formula	space group	theory	remark	ΔH$_{mix}$ relative to V$_{2}$Pd (P4/nmm) and W$_{2}$Pd (P4/nmm) [meV/atom]
PdWV	P4/nmm	PET-OMat-S (machine-learned potential)	doubtful: the cell and its end members may not have kept one structure	58.19
Pd$_{2}$W$_{3}$V	P4mm	vdW-DF2	doubtful: it includes the strain energy of another functional's geometry	22.57